DFT results

With DFT (r2SCAN), we obtain for LuPu<sub>2</sub>O<sub>6</sub> in Immm, #71 a nearest-neighbour Pu–O distance of 2.26 angstrom and a nearest-neighbour Lu–O distance of 2.31 angstrom.

Calculations on PdPtAuTe4 in Imma with r2SCAN+rVV10 yield a DOS at the Fermi level of 0.35 per eV per atom.

Calculations on La<sub>4</sub>Sn in Imma, #74 with DFT (r2SCAN) yield a DOS at the Fermi level of 1.17 per eV per atom.

With r2SCAN+rVV10, we obtain for TaNbCS<sub>2</sub> in P3m1, #156 a L* of 62, a CIELAB a* of -3, a b* value of -8 and a CIELAB chroma C* of 9.